First-principles data

cubic ordered Ga0.25Al0.75N in P-43m by PBEsol+D3(BJ) (remark: without LO-TO splitting) → maximum zone-center phonon frequency (no LO-TO splitting) 716 1/cm
ZrTaSnSe6 in P3m1, +1% uniaxial strain along [11-20], other dimensions held by r2SCAN+D3(BJ) → mean NN distance 2.661 Å, shortest Ta–neighbor distance in the first coordination shell 2.634 Å, largest Ta–ligand distance in the first coordination shell 2.641 Å
tetragonal ordered AlSb0.5As0.25P0.25 in P-42m by PBE → lowest optical phonon frequency at Γ (imaginary shown as negative) 73.58 1/cm
hexagonal NbGeC2 in P63mc, at 6 GPa by PBE → atomic volume 13.0 Å3/atom
HfZrC2 in P4/mmm, -3.6% uniaxial strain along [001] by r2SCAN → lowest optical phonon frequency at Γ (imaginary shown as negative) 192.2 1/cm
trigonal WHfS2Se2 in P3m1 by PBE+D3(BJ) → atomic volume 20.5 Å3/atom
ZrTaSi2 in Pmm2 by PBE → mean density of states in a window of roughly ±0.2 eV centred on E_F 0.528 states/eV per atom, mean Fermi speed 5.642 10⁵ m/s
NbC in P-6m2, on the lattice of NbN by PET-OMAD-S (machine-learned potential) (remark: without LO-TO splitting) → maximum zone-center phonon frequency (no LO-TO splitting) 547 1/cm; vs experiment: unstrained NbC (Fm-3m): zone-centre TO phonon = 17 THz (zone-centre optical mode, TO and LO not distinguished)
Ge2Ga2Te5 in P-3m1 by LDA → atomic volume 25.8 Å3/atom
PdNi3GeSi in Pmma by r2SCAN → mean density of states in a window of roughly ±0.4 eV centred on E_F 0.532 states/eV per atom
WMoS4 in P-6m2, +2% biaxial strain in the (0001) plane by PET-OMAD-S+D3(BJ) (machine-learned potential) → total energy per atom referenced to zero strain 12.39 meV/atom, average in-plane stress (σ_xx + σ_yy)/2 (tensile > 0) 5.822 GPa
orthorhombic TiPtSi2 in Pmn21, -3% biaxial strain in the (100) plane by PET-MAD-S 1.6 (machine-learned potential) → atomic volume 14.0 Å3/atom
trigonal SnSi5C6 in P3m1, +2.4% biaxial strain in the (0001) plane by GFN1-xTB (tight binding) → harmonic average of the effective mass of holes over crystal directions 3.784 m0, total energy per atom referenced to zero strain 19.46 meV/atom, average in-plane stress (σ_xx + σ_yy)/2 (tensile > 0) 10.73 GPa
orthorhombic Pd5CoSi2Ge in Amm2 by PET-OMat-S (machine-learned potential) (remark: without LO-TO splitting) → maximum zone-center phonon frequency (no LO-TO splitting) 368 1/cm
rhombohedral NiSnO3 (nickel stannate) in R-3 by r2SCAN → atomic volume 11.1 Å3/atom
cubic NaI (sodium iodide) in Fm-3m, -1.2% biaxial strain in the (001) plane by GLLB-SC → calculated minimum vertical band gap 6.767 eV; vs experiment: unstrained NaI (Fm-3m): band gap = 5.9 eV
tetragonal PbGeSi14 in P-42m by PET-MAD-S 1.6 (machine-learned potential) → lowest optical phonon frequency at Γ (imaginary shown as negative) 71.26 1/cm
trigonal NbMoSe2Te2 in P3m1 by r2SCAN+rVV10 → atomic volume 24.2 Å3/atom
orthorhombic MgSiN2 in Pna21, +3% biaxial strain in the (010) plane by GLLB-SC → electron band mass 0.36 m0
tetragonal Sr2RuSnO6 in I4/m, +1% uniaxial strain along [001] by MACE-MPA-0 (machine-learned potential) → total energy per atom referenced to zero strain 0.716 meV/atom, uniaxial stress (tension positive) 1.731 GPa
tetragonal ordered Cd0.8Hg0.2S in I-4 by PBEsol (remark: without LO-TO splitting) → maximum zone-center phonon frequency (no LO-TO splitting) 289 1/cm
In2SeS, sheet by PBEsol (remark: without LO-TO splitting) → maximum zone-center phonon frequency (no LO-TO splitting) 287 1/cm
Sc4C3 in R-3m by PET-MAD-S 1.6 (machine-learned potential) → atomic volume 16.1 Å3/atom
Fe2CoMn in R3m, on the lattice of Fe2CoPt by LDA → magnetic moment per atom 2.28 μB/atom